First-principles data

Within r2SCAN, BaCaTi2O6 in Amm2 is found to have a cell volume per atom of 12.2 Å³/atom.
Zr3Ti4N7 in Immm was studied in PET-OMat-S (machine-learned potential), where its cell volume per atom equals 10.8 Å³/atom.